DFT results

Compound, Symmetry, Theory, Result
cubic In16Zn7PbO32, "P-43m, cubic", r²SCANh, formation energy -1.7 eV/atom
tetragonal ZnPt5Si, "P4/mmm, tetragonal", r2SCAN, net spin moment 0.0 μ_B/atom